Formula, Symmetry, Case, Method, Result, expt.
NaVO2, C2/m, +1% biaxial strain in the (001) plane, PBEsol, cell volume per atom 10.2 A^3/atom, -
GaSe, P-6m2, -, r2SCAN, calculated minimum vertical band gap 1.291 eV, "smallest direct gap 2.13 eV (ε, single crystal, 4.2 K, magneto-optical absorption)"